Task: estimate the PBEsol on HSE06 geometries result for Ru incorporated on the Zn sublattice in wurtzite ZnO (charge +3, spin 1/2, about Cs symmetry, nucleus: Zn with 4 O at 1.96 to 2.08 Å, 3.42 Å from the atom with the most spin) (remark: the isotropic part lacks core polarization).
Answer: isotropic ⁶⁷Zn hyperfine coupling a 7.10 MHz and axial ⁶⁷Zn hyperfine coupling b (A∥ = a + 2b) 1.26 MHz

Q: What does DD-RSH-CAM give for Ni incorporated on the Y sublattice in Al3YN4 (Cm, No. 8) (an ordered alloy) (remark: less sure for a partly filled d or f shell; this method missed its lab check)?
A: The transition level above valence band (+1/0) is 0.80 eV, the transition level below conduction band (+1/0) is 3.47 eV, the transition level above valence band (0/-1) is 1.86 eV and the transition level below conduction band (0/-1) is 2.41 eV.

Task: estimate the DFT (r2SCAN) result for an O atom (neighbours Zn at 2.02 Å (which has 4 O), In at 2.11 Å (5 O), In at 2.12 Å (5 O), In at 2.27 Å (5 O); 2.54 Å from the defect) at an O vacancy (charge +2; the missing O was bonded to 3 In; nearest metals In at 2.1 Å, In at 2.2 Å, In at 2.2 Å, Zn at 3.0 Å and In at 3.2 Å) in non-crystalline InGaZnO4 (remark: not checked against measurements; a learned potential made the glass; without the cell's charged background, about 0.2 eV higher per unit of positive charge; with the core hole its sign may differ).
Answer: initial-state O 1s binding-energy shift (relative to its element's mean in the defect-free film) 0.55 eV and initial-state O 1s binding-energy shift (relative to the same atom without the defect) 0.45 eV

Q: What does DFT (LDA) give for monoclinic (P21/c) Hf0.5Zr0.5O2 with N on 6.25% of the anion sites and compensating vacancies on 3.12% of the O sites (stress-free, one quasi-random Hf16Zr16O58N4 cell) (remark: not checked against measurements)?
A: The energy relative to the polar Pca21 phase is -46.3 meV per formula unit.